Simulation summary

1. Sc2IrPtIn4 (Amm2): r2SCAN meta-GGA states at the Fermi level 0.43 per eV per atom